Task: estimate the DFT-PBEsol result for a Si substitutional on B (Si_B) (site 2 of 2) in LiZnBO3 in #2 (1/8 substitution).
Answer: ΔE_sub 1.3 eV

Q: What does DFT (LDA) give for Ba2SbSnP in #11?
A: The mean atomic volume is 36 Å3/atom.